formula	space group	system	method	remark	result
TbBi2O4I	No. 123	-	r2SCAN	without LO-TO splitting	maximum zone-center phonon frequency (no LO-TO splitting) 534 cm-1
RbIO3	R3m	-	r2SCAN	signs depend on the cell's orientation	piezoelectric charge constant (d15) -37.1 pC/N; piezoelectric charge constant (d22) 5.8 pC/N; piezoelectric charge constant (d31) -1.1 pC/N; piezoelectric charge constant (d33) -24.3 pC/N
Zr2Pd2AlBi	No. 122	valence-band holes	HSE06 + SOC	-	absolute Seebeck coefficient S(T = 300 K) at doping level N = 1e+18 cm⁻³ 625 uV/K; absolute Seebeck coefficient S(T = 300 K) at doping level N = 1e+19 cm⁻³ 427 uV/K; absolute Seebeck coefficient S(T = 300 K) at doping level N = 1e+20 cm⁻³ 236 uV/K; absolute Seebeck coefficient S(T = 300 K) at doping level N = 1e+21 cm⁻³ 91 uV/K
SrZn2O3	No. 71	-	r2SCAN	-	mean onsite force constant of the strontium atoms 99 N/m; mean onsite force constant of the zinc atoms 162 N/m; mean onsite force constant of the oxygen atoms 144 N/m
RbGdSe2	No. 166	600 K	r2SCAN+rVV10	-	a-axis lattice thermal conductivity 1.9 W m-1 K-1; lattice contribution to the b-axis thermal conductivity 1.9 W m-1 K-1; c-axis lattice thermal conductivity 1.1 W m-1 K-1
cubic GaMo4Se8	-	-	r2SCAN	-	NN Ga–Se separation 2.42 Å; NN Mo–Se separation 2.46 Å
Ti3B4	No. 71	-	r2SCAN	-	% change in a per 1% change in cell volume 0.29; Δb/b (%) per 1% ΔV/V 0.38; percentage lattice strain Δc/c at 1% volume dilatation 0.33
K4BeP2	No. 166	-	r2SCAN + SOC	-	equilibrium electron-hole pair density of the undoped crystal at 900 K 1.1e+16 cm^-3
PbHfS3	No. 62	-	r2SCAN + SOC	-	intrinsic electrical conductivity divided by the relaxation time at 900 K 0.00044 ×10¹⁸ per Ω m s
LaSc3S6	No. 11	600 K	r2SCAN	-	v_median of heat carriers along the axis of largest κ 1.9 km/s; median τph (heat carriers, highest-κ direction) 2.3 ps
ordered Ba3As0.5P1.5	No. 146	300 K	r2SCAN+rVV10	-	50% thermal conductivity accumulation frequency at 100 nm grain size 35 cm-1; 90% thermal conductivity accumulation frequency at 100 nm grain size 97 cm-1
wurtz-stannite Ag2CdSiS4	-	-	r2SCAN	-	C11 78.4 GPa; C12 49.4 GPa; C13 41.7 GPa; C22 83.0 GPa; C23 53.0 GPa; C33 104 GPa
Sr2Sb2O2Se3	No. 12	-	HSE06 + SOC	-	intrinsic electrical conductivity divided by the relaxation time at 600 K 0.00011 ×10¹⁸ per Ω m s; intrinsic electrical conductivity divided by the relaxation time at 900 K 0.0087 ×10¹⁸ per Ω m s
BaZnCl4	No. 60	-	r2SCAN+rVV10	-	ΔHf -2.2 eV atom⁻¹
Ca2As	I4/mmm	-	r2SCAN + SOC	The undoped crystal's own electrons and holes change the coefficient by 10 μV/K or more up to 10²¹ per cm³ at 300 K, up to 10²¹ at 600 K and up to 10²¹ at 900 K, and the second set's often at heavier doping and lower temperature too. Those values, of which some even have their sign reversed, hang on the overlap, and on giving electrons and holes the same relaxation time. r2SCAN can close a real gap. HSE06 gives these bands a gap of 0.39 eV	intrinsic electrical conductivity in the a direction divided by the relaxation time at room temperature 10 ×10¹⁸ per Ω m s; intrinsic electrical conductivity in the a direction divided by the relaxation time at 600 K 16 ×10¹⁸ per Ω m s; intrinsic electrical conductivity in the a direction divided by the relaxation time at 900 K 22 ×10¹⁸ per Ω m s; ratio of c-axis electrical conductivity to relaxation time at room temperature without doping 1.2 ×10¹⁸ per Ω m s; ratio of c-axis electrical conductivity to relaxation time at 600 K without doping 1.5 ×10¹⁸ per Ω m s; ratio of c-axis electrical conductivity to relaxation time at 900 K without doping 1.8 ×10¹⁸ per Ω m s
V9S8	No. 1	300 K	r2SCAN	-	50% thermal conductivity accumulation frequency at 100 nm grain size 78 cm-1; 90% thermal conductivity accumulation frequency at 100 nm grain size 157 cm-1
CoPt7	No. 225	-	r2SCAN	-	high-frequency edge of the phonon DOS 205 cm-1; mean phonon frequency 126 cm-1; first-moment Debye temperature 241 K; largest frequency gap in the phonon band structure 0 cm-1; zero-point energy (ZPE) 23.4 meV per atom; gravimetric heat capacity at constant volume (298 K) 0.135 kJ/(kg K)
ZnInGeAs3	No. 8	-	r2SCAN + SOC	The undoped crystal's own electrons and holes change the coefficient by 10 μV/K or more up to 10¹⁹ per cm³ at 300 K, up to 10¹⁹ at 600 K and up to 10²⁰ at 900 K, and the second set's often at heavier doping and lower temperature too. Those values, of which some even have their sign reversed, hang on the gap, and on giving electrons and holes the same relaxation time. r2SCAN usually makes a gap too narrow. HSE06 gives these bands a gap of 0.25 eV	undoped electrical conductivity normalised by relaxation time τ (third principal axis, 300 K) 0.21 ×10¹⁸ per Ω m s; undoped electrical conductivity normalised by relaxation time τ (third principal axis, 600 K) 0.80 ×10¹⁸ per Ω m s; undoped electrical conductivity normalised by relaxation time τ (third principal axis, 900 K) 1.7 ×10¹⁸ per Ω m s
CuRuF7	Imma	-	r2SCAN and HSE06	-	frequency ω of the strongest infrared-active mode 590 cm-1; intensity of the strongest IR band 853 km/mol; sum of infrared (IR) band intensities 2569 km/mol; highest longitudinal-optic (LO) polar mode frequency 747 cm-1
ordered Ga0.25Al0.75N	No. 215	conduction-band electrons	HSE06 + SOC	-	maximum PF/τ at room temperature 8.5 ×10¹⁰ W/(m K² s); maximum PF/τ at 600 K 24 ×10¹⁰ W/(m K² s); maximum PF/τ at 900 K 47 ×10¹⁰ W/(m K² s)
SmBi2O4Cl	No. 123	-	r2SCAN	-	high-frequency edge of the phonon DOS 575 cm-1; mean phonon frequency 255 cm-1; first-moment Debye temperature 488 K; largest frequency gap in the phonon band structure 0 cm-1; zero-point energy (ZPE) 47.3 meV per atom; gravimetric heat capacity at constant volume (298 K) 0.256 kJ/(kg K)
MnVSbO6	No. 60	-	r2SCAN+U and HSE06	-	high-frequency dielectric constant 4.99; ionic dielectric constant 9.30; refractive index n 2.23; birefringence 0.166; below-bandgap Fresnel reflectance 0.146; optical polarizability 13.5 Å³ per formula unit
C7H7ClCoN2O4	No. 15	-	r2SCAN+rVV10	-	lattice vibrational free energy at 50 K 187 meV per atom; lattice vibrational free energy at 100 K 185 meV per atom; lattice vibrational free energy at 200 K 179 meV per atom; lattice vibrational free energy at 298 K 169 meV per atom; lattice vibrational free energy at 600 K 116 meV per atom; lattice vibrational free energy at 1000 K 7 meV per atom
Nb3Ge2	No. 127	-	r2SCAN	-	λep 0.89; relative contribution of the three lowest phonon branches to λ 31 %; Tc 8.4 K; anisotropic superconducting transition temperature 8.9 K; McMillan Tc 8.7 K; Allen–Dynes Tc 9.1 K